[DFT-HSE06] Al2O3/In0.5Ga0.5As(110) interface, As atom (bonded to 2 Ga at 2.42 to 2.54 Å, 1 Al at 2.51 Å and 1 In at 2.62 Å; 1.5 Å from the defect's centre; 0.7 Å into the In0.5Ga0.5As from the interface) at an As dangling bond (backed by two Ga and one In) with added F (charge -2; 0.7 Å into the amorphous Al2O3 from the interface) in a stack (remark: one small model of the interface; the alloy is an ordered stand-in; the passivant doesn't stay bonded at the defect; the defect has rebonded away from its first site): ground-state IAO charge of As = -0.25 e